Calculated properties

| compound | case | theory | result |
|---|---|---|---|
| gaseous SiH(SH)⁺ | doublet, cation of: hydrido(sulfanyl)silicon | ωB97X-D3(BJ) | Si-H distance (center to ligand) 1.488 Å; Si-S distance 2.026 Å; H-Si-S angle 116 degrees |
| homogeneous gas-phase protolytic reaction between SiH<sub>2</sub>Cl<sub>2</sub> and H<sub>2</sub>O<sub>2</sub> producing SiHCl<sub>2</sub>OOH and H<sub>2</sub> | - | ωB97X-D3(BJ) | Si-H distance (reacting bond in the first reactant) 1.47 Å; Si-H Mayer bond order (reacting bond in the first reactant) 0.94; Hirshfeld charge on the Si in the first reactant 0.35 e; H-O distance (reacting bond in the second reactant) 0.97 Å; H-O Mayer bond order (reacting bond in the second reactant) 0.98 |
| the intermediate in the aqueous cleavage of the Si-H bond of Si(OSiH3)3-H (a cluster model of silicon's native oxide) by NH3 | 3 further explicit waters, etchant at 1 mol/L, associative path; at this point: adduct | B3LYP-D4/C-PCM | Si-H distance (bond to the leaving group) 1.494 Å; Si-N distance (new bond) 1.999 Å; angle between the new bond and the bond to the leaving group 87 degrees |
| gaseous SiH2(NEt2)2⁺ | doublet, cation of: bis(diethylamino)silane (BDEAS) | ωB97X-D3(BJ) | Si-H distance (center to ligand) 1.474 Å; shortest Si-N distance (center to ligand) 1.674 Å; longest Si-N distance (center to ligand) 1.856 Å; H-Si-H angle 116 degrees; smallest H-Si-N angle 101 degrees; largest H-Si-N angle 114 degrees |
| second transition state in the aqueous cleavage of the Si-H bond of Si(OSiH3)3-H (a cluster model of silicon's native oxide) by acid hydrolysis with H3O⁺ | 3 further explicit waters, etchant at 1 mol/L, associative path; at this point: Si-H breaks and 2 H transfers | B3LYP-D4/C-PCM | Si-H distance (bond to the leaving group) 1.680 Å; magnitude of the imaginary frequency 810 cm-1 |
| transition state of the gas-phase abstraction SiH(N(CH3)2)3 + H → Si(N(CH3)2)3 + H2 | doublet reaction channel | ωB97X-D3(BJ) | Si-H distance (breaking bond) 1.65 Å; Si-H Mayer bond order (breaking bond) 0.69; H-H distance (forming bond) 1.09 Å; H-H Mayer bond order (forming bond) 0.25 |
| transition state for gas-phase ligand exchange between SiH<sub>2</sub>I<sub>2</sub> and SiH<sub>2</sub>Cl<sub>2</sub> to give SiHClI<sub>2</sub> and SiH<sub>3</sub>Cl | singlet reaction channel | ωB97X-D3(BJ) | Si-H distance (breaking bond) 1.58 Å; Si-H Mayer bond order (breaking bond) 0.50; Si-Cl distance (breaking bond) 2.37 Å; Si-Cl Mayer bond order (breaking bond) 0.60; Si-Cl distance (forming bond) 2.46 Å; Si-Cl Mayer bond order (forming bond) 0.54 |
| first intermediate in the aqueous cleavage of the Si-H bond of Si(SiH3)(OH)2-H (a cluster model of silicon) by F⁻ | 3 further explicit waters, etchant at 1 mol/L, associative path; at this point: adduct | B3LYP-D4/C-PCM | Si-H distance (bond to the leaving group) 1.491 Å; Si-F distance (new bond) 1.793 Å; angle between the new bond and the bond to the leaving group 88 degrees |
| second transition state in the aqueous cleavage of the Si-H bond of Si(SiH3)(CH3)(OH)-H (a cluster model of silicon with carbon) by water | 3 further explicit waters, in pure water, associative path; at this point: Si-H breaks and 2 H transfers | B3LYP-D4/C-PCM | Si-H distance (bond to the leaving group) 1.686 Å; magnitude of the imaginary frequency 635 cm-1 |
| the intermediate in the aqueous cleavage of the Si-H bond of SiH(GeH3)F-H (a cluster model of SiGe) by HF2⁻ | 3 further explicit waters, etchant at 1 mol/L, associative path; at this point: adduct | B3LYP-D4/C-PCM | Si-H distance (bond to the leaving group) 1.484 Å |
| gaseous SiH2(OH)2⁺ | doublet, cation of: dihydroxysilane | ωB97X-D3(BJ) | Si-H distance (center to ligand) 1.564 Å; Si-O distance (center to ligand) 1.574 Å; H-Si-H angle 76 degrees; smallest H-Si-O angle 110 degrees; largest H-Si-O angle 111 degrees; O-Si-O angle 128 degrees |
| gaseous SiHClBr2⁺ | doublet, cation of: dibromochlorosilane | ωB97X-D3(BJ) | Si-H distance 1.460 Å; Si-Cl distance 1.970 Å; Si-Br distance (center to ligand) 2.239 Å; Br-Si-Br angle 80 degrees; Br-Si-Cl angle 114 degrees; Br-Si-H angle 113 degrees |
| first transition state in the aqueous cleavage of the Si-H bond of Si(SiH3)(NH2)(OH)-H (a cluster model of silicon with nitrogen) by HF | 3 further explicit waters, etchant at 1 mol/L, associative path; at this point: Si-F forms and Si-O forms | B3LYP-D4/C-PCM | Si-H distance (bond to the leaving group) 1.478 Å; magnitude of the imaginary frequency 165 cm-1 |
| the transition state in the aqueous cleavage of the Si-H bond of Si(SiH3)3-H (a cluster model of silicon) by HF with H3O⁺ | 3 further explicit waters, etchant at 1 mol/L, its parts already together, direct path with no adduct; at this point: Si-F forms, Si-H breaks and 3 H transfers | B3LYP-D4/C-PCM | Si-H distance (bond to the leaving group) 1.744 Å; magnitude of the imaginary frequency 1001 cm-1; Si-F distance (forming bond) 1.840 Å; angle between the forming bond and the bond to the leaving group 180 degrees |
| the gas-phase protolysis SiH(CH3)3 + HCOOH → Si(CH3)3(OCHO) + H2 | - | ωB97X-D3(BJ) | Si-H distance (reacting bond in the first reactant) 1.49 Å; Si-H Mayer bond order (reacting bond in the first reactant) 0.94; Hirshfeld charge on the Si in the first reactant 0.36 e; H-O distance (reacting bond in the second reactant) 0.97 Å; H-O Mayer bond order (reacting bond in the second reactant) 0.95 |
| homogeneous gas-phase protolytic reaction between SiH<sub>2</sub>Cl<sub>2</sub> and (CH<sub>3</sub>)<sub>3</sub>CNH<sub>2</sub> producing SiHCl<sub>2</sub>NHC(CH<sub>3</sub>)<sub>3</sub> and H<sub>2</sub> | - | ωB97X-D3(BJ) | Si-H distance (reacting bond in the first reactant) 1.47 Å; Si-H Mayer bond order (reacting bond in the first reactant) 0.94; Hirshfeld charge on the Si in the first reactant 0.35 e; H-N distance (reacting bond in the second reactant) 1.02 Å; H-N Mayer bond order (reacting bond in the second reactant) 0.99 |